DFT results

crystal, space group, functional, result
Cs₃InO₆Tl₂, "C2/m, monoclinic", DFT (r2SCAN), Tl–neighbour distance averaged over the 6 closest atoms 2.352 angstrom; In–neighbour distance averaged over the 6 closest atoms 2.253 angstrom
Gd₃RbS₆Tl₂, "C2/m, monoclinic", DFT (PBEsol), Tl–neighbour distance averaged over the 6 closest atoms 3.211 angstrom; Rb–neighbour distance averaged over the 6 closest atoms 3.232 angstrom
Br₃I₂Tl₅, "C2/m, monoclinic", DFT (r2SCAN), Tl–neighbour distance averaged over the 6 closest atoms 3.440 angstrom